First-principles data

formula; symmetry; system; functional; remark; result
RaS2; C2/c, no. 15; -; HISS; -; computed band gap 3.43 eV
AgCaSbO4; I-4, no. 82; -; GGA-PBEsol; -; "density 4.119 g/cm³; mean distance to the nearest neighbour 2.005 Å; lattice constant a 5.633 Å; lattice constant c 8.480 Å; mean distance from the Sb site to its 4 nearest neighbours 1.890 Å"
PdKRbBrCl3; Pm, no. 6; -; vdW-DF2; -; "highest zone-centre vibration of the computed cell 281.6 cm⁻¹; energy of mixing from RbKPdBr4 and RbKPdCl4 in the Pmmm structure -0.609 meV/atom"
Pd4Rh2La; I4/mmm, no. 139; -; r²SCAN; -; "density 10.72 g/cm³; mean distance to the nearest neighbour 2.719 Å; lattice constant a 6.740 Å; lattice constant c 5.253 Å; mean distance from the Pd site to its 9 nearest neighbours 2.765 Å"
Bi2SnIn2; C2/m, no. 12; biaxial ε∥ = +0.5%, (100) plane; GGA-PBEsol; doubtful; density of states within about 0.2 eV of the Fermi level 0.463 states/eV per atom
Ba2La4SO7; R3m; +3% biaxial strain in the (0001) plane; HSE; -; strain normal to the (0001) plane -2.090 %
ordered ScZr0.5Ti0.5Cu4; I4/mmm, no. 139; -; GGA-PBEsol; -; volume 14.2 Å³/atom
SrGaAlTe4; P4/nbm; -; r²SCAN; without LO-TO splitting; top optical phonon 328 cm-1